DFT results

* Cl migration along the hcp Ru (11-22)[1-100] symmetric tilt GB: RPBE (remark: the same calculation in r2SCAN missed its lab check) migration barrier of the pair of substitutional Cl and a vacancy on Ru sites (along [1-100]) 2.76 eV, migration barrier of the pair of substitutional Cl and a vacancy on Ru sites (along [11-2-3]) 2.04 eV, migration barrier of the Cl interstitial or interstitialcy (along [1-100]) 1.93 eV, migration barrier of the Cl interstitial or interstitialcy (along [11-2-3]) 1.28 eV